Ca9CdO10 (calcium cadmium oxide) (space group C2/m) by r2SCAN → net moment 0.00 μB per atom
Rb2PdS (space group Cmcm) by HSE06 → net moment 0.00 μB per atom
ordered MgSe0.5S1.5 (space group P21) by r2SCAN+rVV10 → net moment 0.00 μB per atom
Ni7Rh2O10 (nickel rhodium oxide) (space group P-1) by r2SCAN+U → net moment 0.11 μB per atom